First-principles data

* β-Si3N4(0001) with surface group densities of 6.0 nm⁻² (OH) and 6.0 nm⁻² (NH), RuO4 adsorbed, 1.50 nm² periodic slab, gas held at 10 Pa: transition-state theory on rev-vdW-DF2//r2SCAN+rVV10 (remark: not checked against measurements; the slab has a lower form) log10 of the equilibrium fractional coverage by the intact molecule, ignoring reactions (250 °C) -9.0
* Cl-terminated Si(100)-(2×1), one Cl per surface dimer atom, MoO2Cl2 adsorbed, 1.18 nm² periodic slab, gas held at 10 Pa: transition-state theory on optB88-vdW//r2SCAN+rVV10 (remark: not checked against measurements) log10 of the equilibrium fractional coverage by the intact molecule, ignoring reactions (250 °C) -9.3
* bare TiN(100), methanesulfonic acid adsorbed, 1.16 nm² cell, gas at 10 Pa: transition-state theory on rev-vdW-DF2//r2SCAN+rVV10 (remark: not checked against measurements) log10 of the equilibrium fractional coverage by the intact molecule, ignoring reactions (250 °C) -5.8
* bare Mo(110) slab, MoO2Cl2 adsorbed on a full inhibitor layer of N,N-dimethylaniline (bound by PhNMe2 → C8H10N* + ½ H2; 2.0 per nm²), 1.54 nm² periodic slab, gas held at 10 Pa: transition-state theory on optB88-vdW//r2SCAN+rVV10 (remark: not checked against measurements; with estimated vibrations) log10 of the equilibrium fractional coverage by the intact molecule, ignoring reactions (400 °C) 0.0
* amorphous Al2O3 with 7.2×10¹⁴ OH/cm², tetrakis(dimethylamido)molybdenum adsorbed on a full inhibitor layer of aniline (bound by aniline + OH* → C6H6N* + H2O; 4.5 per nm²), 1.11 nm² periodic slab, gas held at 10 Pa: transition-state theory on r2SCAN+rVV10 (remark: not checked against measurements; one patch of a glass that a learned potential made; the slab has a lower form; with estimated vibrations) log10 of the equilibrium fractional coverage by the intact molecule, ignoring reactions (250 °C) -9.2
* methylated a-SiO2 slab modeling SiOCH, bearing 2.8 Si-CH3 groups and 1.4 OH groups per nm², triisobutylaluminium adsorbed, 1.45 nm² periodic slab, gas held at 10 Pa: transition-state theory on ωB97M-V//r2SCAN+rVV10 (remark: not checked against measurements; crowded by its periodic images; one patch of a glass that a learned potential made; the slab may have a lower form) log10 of the equilibrium fractional coverage by the intact molecule, ignoring reactions (250 °C) -3.4
* bare Co(0001) slab, HfCl4 adsorbed on a full inhibitor layer of 3-hexyne (bound by hexyne → C6H9* + ½ H2; 3.4 per nm²), 1.47 nm² periodic slab, gas held at 10 Pa: transition-state theory on rev-vdW-DF2//r2SCAN+rVV10 (remark: not checked against measurements; with estimated vibrations) log10 of the equilibrium fractional coverage by the intact molecule, ignoring reactions (250 °C) -10.0
* amorphous TiO2 (4.1 OH per nm²) that has undergone O-H* + MoCl5 → O-MoCl4* + HCl, H2 adsorbed, 1.46 nm² periodic slab, gas held at 10 Pa: transition-state theory on HSE06-D3(BJ)//r2SCAN+rVV10 (remark: not checked against measurements; one patch of a glass that a learned potential made) log10 of the equilibrium fractional coverage by the intact molecule, ignoring reactions (250 °C) -7.7
* amorphous HfO2 with 6.7×10¹⁴ OH/cm², HfI4 adsorbed on a full inhibitor layer of acetic acid (bound by AcOH + OH* → C2H3O2* + H2O; 6.7 per nm²), 1.19 nm² periodic slab, gas held at 10 Pa: transition-state theory on rev-vdW-DF2//r2SCAN+rVV10 (remark: not checked against measurements; one patch of a glass that a learned potential made; with estimated vibrations) log10 of the equilibrium fractional coverage by the intact molecule, ignoring reactions (250 °C) -2.0
* bare W(110), HfCl4 adsorbed on a full inhibitor layer of 1,3-diisopropylimidazol-2-ylidene (bound by IiPr → C9H15N2* + ½ H2; 1.3 per nm²), less one molecule per cell,, 1.48 nm² cell, gas at 10 Pa: transition-state theory on rev-vdW-DF2//r2SCAN+rVV10 (remark: not checked against measurements; with estimated vibrations) log10 of the equilibrium fractional coverage by the intact molecule, ignoring reactions (250 °C) 0.0
* hydroxylated monoclinic ZrO2(-111), with 4.5 bridging OH per nm², butylphosphonic acid adsorbed, 1.33 nm² cell, gas at 10 Pa: transition-state theory on HSE06-D3(BJ)//r2SCAN+rVV10 (remark: not checked against measurements; includes a rearrangement of the surface) log10 of the equilibrium fractional coverage by the intact molecule, ignoring reactions (250 °C) 0.0
* bare Ru(0001), Hf(NO3)4 adsorbed on a full inhibitor layer of (dimethylamino)trimethylsilane (bound by SiMe3(NMe2) → SiC5H14N* + ½ H2; 1.9 per nm²), 1.57 nm² cell, gas at 10 Pa: transition-state theory on r2SCAN+rVV10 (remark: not checked against measurements; it binds more strongly between the inhibitors; the adsorbed precursor is ionized, so this holds only at about one per cell; with estimated vibrations) log10 of the equilibrium fractional coverage by the intact molecule, ignoring reactions (250 °C) -9.2
* bare TiSi2 (C54) (001), pyridine adsorbed, 1.57 nm² periodic slab, gas held at 10 Pa: transition-state theory on r2SCAN+rVV10 (remark: not checked against measurements; the slab has a lower form) log10 of the equilibrium fractional coverage by the intact molecule, ignoring reactions (250 °C) -0.1
* amorphous MoO3 with 4.1 × 10¹⁴ OH/cm² (model of Mo native oxide), HfCl4 adsorbed on a full inhibitor layer of 3-hexyne (bound by hexyne + H* → C6H11*; 2.7 per nm²), less one molecule per cell,, 1.46 nm² periodic slab, gas held at 10 Pa: transition-state theory on rev-vdW-DF2//r2SCAN+rVV10 (remark: not checked against measurements; one patch of a glass that a learned potential made; with estimated vibrations) log10 of the equilibrium fractional coverage by the intact molecule, ignoring reactions (250 °C) -5.5
* bare Cu(111) slab, (cyclopentadienyl)tris(dimethylamido)hafnium adsorbed on a full inhibitor layer of pyridine (bound by pyridine → C5H4N* + ½ H2; 4.7 per nm²), 1.48 nm² periodic slab, gas held at 10 Pa: transition-state theory on optB88-vdW//r2SCAN+rVV10 (remark: not checked against measurements; with estimated vibrations) log10 of the equilibrium fractional coverage by the intact molecule, ignoring reactions (250 °C) -8.2
* amorphous WO3, OH coverage 4.1 nm⁻² (native WOx model), tetrakis(dimethylamido)hafnium adsorbed on a full inhibitor layer of (dimethylamino)trimethylsilane (bound by SiMe3(NMe2) + H* → SiC3H9* + C2H7N; 2.7 per nm²), 1.46 nm² periodic slab, gas held at 10 Pa: transition-state theory on optB88-vdW//r2SCAN+rVV10 (remark: not checked against measurements; one patch of a glass that a learned potential made; with estimated vibrations) log10 of the equilibrium fractional coverage by the intact molecule, ignoring reactions (250 °C) -7.2